DFT results

| Compound | Space group | Case | Theory | Remark | Energy of formation for net charge +2 with the electron chemical potential at the VBM [eV] | Energy of formation for net charge +1 with the electron chemical potential at the VBM [eV] | Energy of formation for net charge 0 with the electron chemical potential at the VBM [eV] | Energy of formation for net charge -1 with the electron chemical potential at the VBM [eV] | Energy of formation for net charge -2 with the electron chemical potential at the VBM [eV] | Formation energy with the Fermi level at midgap [eV] |
|---|---|---|---|---|---|---|---|---|---|---|
| Al7N8Sc | Cm | O_i, an ordered alloy, in the growth that favours it most, with chemical potentials relative to the elements of -4.22 eV for O | r2SCAN with HSE06 band edges | a lower state may be missing; the host itself is unstable; the chemical potentials are unsure; not checked against measurements | 3.29 | 3.42 | 4.61 | 8.12 | 11.05 | 4.61 |